compound, symmetry, method, remark, result
hexagonal AlN(10-10)/rhombohedral InF3(10-14) heterointerface, -, r2SCAN+rVV10 with HSE06 band edges, -, ΔE_v (AlN relative to InF3) 2.28 eV; ΔE_c (AlN relative to InF3) 1.48 eV
Cu(001) on top of C-terminated tungsten carbide-structured MoC(0001), -, r2SCAN+rVV10, -, ideal work of separation (W_sep) 4.85 J/m2; work of adhesion (capped at twice the metal surface energy) 4.04 J/m2; Young's contact angle 0 deg; separation between the metal and substrate slabs 1.30 Å
junction between InAsP (P content 62.5%) and Si0.125Ge0.75Sn0.125 on a (110) In0.375Ga0.625As substrate, -, HSE06 + spin-orbit coupling, this method failed a lab check: barrier for electrons, ΔE_c (Si0.125Ge0.75Sn0.125 relative to InAs0.375P0.625) 0.0483 eV
"cubic SrF2(111)/hexagonal CdS(0001)A heterointerface, lattice match 2", -, r2SCAN+rVV10 with HSE06 band edges, -, ΔE_v (SrF2 relative to CdS) -3.69 eV; ΔE_c (SrF2 relative to CdS) 3.19 eV
cubic LiF(100)/cubic SrO(100) heterointerface, -, r2SCAN+rVV10 with HSE06 band edges, -, ΔE_v (LiF relative to SrO) -3.61 eV; ΔE_c (LiF relative to SrO) 3.46 eV
P21/m MoTe2(001) on Fm-3m CaSe(100), -, r2SCAN+rVV10 with HSE06 band edges, this method failed a lab check: a barrier's change between two metals on one substrate, barrier height Φ_Bn 2.34 eV; barrier height Φ_Bp 0.509 eV
trigonal MgI2(0001)/rhombohedral ZnGeO3(0001) heterointerface, -, r2SCAN+rVV10 with HSE06 band edges, -, ΔE_v (MgI2 relative to ZnGeO3) 0.441 eV; ΔE_c (MgI2 relative to ZnGeO3) 0.116 eV
IrO7TaY2, "Imma, #74", r2SCAN, -, rigidity modulus 100 GPa; elastic modulus 258 GPa
rhombohedral PdCoO2(01-12)/trigonal CaMg2N2(0001) interface, -, r2SCAN+rVV10, -, minimum distance across the interface d_min 1.95 Å; interfacial dipole shift 1.86 eV
cubic InP(110)/cubic CoAl2O4(110) interface, -, r2SCAN+rVV10, -, separation work 1.20 J/m2; minimum distance across the interface d_min 2.14 Å; interfacial dipole shift -0.0866 eV
Pd(001) on top of K2NiF4-structured Sr2TiO4(001), -, r2SCAN+rVV10 with HSE06 band edges, -, barrier height Φ_Bn 1.29 eV
MoSi2(110)–1L-antimonene interface, -, r2SCAN+rVV10, -, rigid work of separation 1.30 J/m2; sheet-to-surface distance 2.64 Å; WF of the contact 4.14 eV; vacuum level (VL) shift due to the added sheet -0.0617 eV
junction between GaN and AlGaN (Al content 68.75%) on a (10−10) GaN substrate, -, HSE06 + spin-orbit coupling, this method failed a lab check: barrier for holes, ΔE_v (GaN relative to Al0.6875Ga0.3125N) 0.361 eV
P31c Si3N4(10-10) on Pm-3m SrMnO3(110), -, r2SCAN+rVV10 with HSE06 band edges, -, ΔE_v (Si3N4 relative to SrMnO3) 1.05 eV; ΔE_c (Si3N4 relative to SrMnO3) 5.25 eV
cubic CdS(110)/trigonal BeF2(10-11) interface, -, r2SCAN+rVV10, -, separation work 0.468 J/m2; minimum distance across the interface d_min 2.18 Å; interfacial dipole shift -1.49 eV
cubic GaSb(110)/orthorhombic PbBr2(100) interface, -, r2SCAN+rVV10, -, separation work 0.468 J/m2; minimum distance across the interface d_min 2.49 Å; interfacial dipole shift -0.510 eV